DFT results

Q: What does r²SCAN molecular dynamics give for one impact of a neutral 6.8 eV Xe atom on clean Pt(111) (impact at 45° to the surface normal on a slab at 0 K, incoming line at perpendicular distances of 0.44 and 1.89 Å from two uppermost Pt atoms) (remark: not checked against measurements; one trajectory, not a mean)?
A: The kinetic energy of the reflected xenon atom is 3.54 eV, the reflected Xe energy as a percentage of its incident energy is 52.1 %, the polar emission angle of reflected xenon, measured from the target normal is 46 degrees and the Xe scattering angle on reflection (0 = undeflected) is 90 degrees.